Simulation summary

According to PBEsol, grain boundary diffusion of Mo along the Σ5 (210)[001] symmetric tilt grain boundary in fcc Ir (remark: the same calculation in r2SCAN missed its lab check) has a relative stability of substitutional Mo (energy above the lowest-energy Mo state there) of 0.00 eV, a substitutional molybdenum–iridium vacancy pair energy relative to the most stable molybdenum state there of 1.36 eV and a Mo interstitial(cy) energy relative to the Mo ground-state configuration there of 1.91 eV.
At the r2SCAN ΔSCF on r2SCAN+rVV10 geometries level, a surface Zn atom (bonded to 3 O, and to Cl of the adsorbate; 2.6 Å below the adsorbate-free surface's top heavy atom) beside reacted TiCl4 (split into Cl3Ti (on F, O and Zn) and Cl (on Zn)) on wurtzite ZnO(101̄0) face after fluorination to 11.9 F atoms per nm² (surface coverage 0.75 nm⁻²) (remark: its lab check passed, but had no case like this; the surface is metastable, as it has a lower form; other products may be lower) shows a Zn 2p3/2 relative binding energy (substrate line set to zero) of 0.25 eV, a ΔBE_initial(Zn 2p3/2) vs. substrate peak of 0.15 eV and a final-state term of ΔE_B(Zn 2p3/2) relative to the substrate peak of 0.10 eV.
According to HSE06 ΔSCF on r2SCAN+rVV10 geometries, an N atom (in a molecule with no bond to the surface; bonded to 2 C and Ta; one of 4 alike) of intact adsorbed Ta(NMe2)5 on amorphous SiO₂ surface with OH at an areal density of 4.1 nm⁻² (surface coverage 0.69 nm⁻²) (remark: not checked against measurements; one small patch, and a learned potential made the glass; the surface is metastable, as it has a lower form; at best metastable, as a reacted form is lower) has a shift of the N 1s binding energy relative to N bonded to 2 C and Ta in gaseous Ta(NMe2)5, mean over 4 alike atoms of -0.05 eV.
At the rev-vdW-DF2 level, the band of the Si-O stretch of O bonded to Hf and Si (mixed with the Hf-O stretch of O bonded to Hf and Si; one mode per cell) at the reacting site before the step O-H* + O-HfCl3* → (O)2HfCl2* + HCl (earlier: HfCl4 binds at O-H and loses Cl as HCl) on 2×1-reconstructed (100) face of silicon with each row consisting of identically oriented OH–Si–Si–H dimers (simulation cell of 1.2 nm²) (remark: not checked against measurements) shows an out-of-plane IR intensity per cell of 170 km/mol.
At the ωB97M-V/SMD//B3LYP-D4 level, the second transition state in the aqueous cleavage of the Si-O bond of Si(OH)3-OB(OH)3⁻ (a cluster model of borosilicate glass) by HF with H3PO4 (3 further explicit waters, etchant at 1 mol/L, its parts already together, associative path; at this point: H transfer) shows a Si-O Wiberg bond order (bond to the leaving group) of 0.52, a central Si atomic charge (IAO) of 1.91 e and an intrinsic atomic orbital (IAO) charge of the departing oxygen of -0.83 e.
According to RPBE, tantalum carbide (TaC) in Fm3̄m ((111)[112̄] shear loading, all other σ_ij = 0) (remark: past the first instability in r2SCAN) has a true shear stress at a shear strain of 35% of 49.1 GPa, a true shear stress at a shear strain of 38.5% of 51.2 GPa, a true shear stress at a shear strain of 42% of 52.7 GPa, a true shear stress at a shear strain of 45.5% of 53.2 GPa, a true shear stress at a shear strain of 49% of 53.0 GPa and a true shear stress at a shear strain of 52.5% of 51.7 GPa.
At the RPBE on rescaled rev-vdW-DF2 geometries level, subsurface interstitial O under the TiN(100) surface (the most weakly bound atom of an adsorbed layer of 5.6 O atoms/nm² (4 per cell), with the others left on the surface, most stable site up to 2.15 Å deep) (remark: the same calculation in rev-vdW-DF2 missed its lab check on pure metals; a host atom moved far off its site; reference state: metastable, as a structure with a displaced host atom lies lower) shows an energy difference ΔE with respect to O at the surface adsorption site of 2.57 eV.
At the r2SCAN+rVV10 level, interstitial Mo inside the layer of free-standing monolayer MoSi₂N₄ (remark: the same atoms are lower as another defect; not checked against measurements) shows a binding energy of the free neutral atom to the sheet (positive if bound) of -2.47 eV.